Co3SiTi2 (space group P63/mmc, hexagonal) by r²SCAN -> E_f -0.50 eV/atom
Cu12IrMg8Rh3 (space group R-3m, rhombohedral) by r²SCAN -> E_f -0.22 eV/atom
Cl4HIn5O6 (space group P21/m, monoclinic) by optB86b-vdW -> E_f -1.51 eV/atom
Ag8HfNb7O24 (space group R3) by r²SCAN -> E_f -2.09 eV/atom
B4MnRe (space group Pmma, orthorhombic) by r²SCAN -> E_f -0.33 eV/atom
OSc2Se2 (space group C2/m, monoclinic) by r²SCAN -> E_f -2.56 eV/atom
λ-BNdO3 by r²SCAN -> E_f -3.30 eV/atom
MoWZr (space group Imma, orthorhombic) by GGA-PBEsol -> E_f -0.13 eV/atom